Calculated properties

Compound  Symmetry  System  Theory  Conduction band minimum below the vacuum level [eV]
(101̄0) Cs₂ScCoBr₆ surface  P3̄m1  19.7 Å slab  HSE  2.1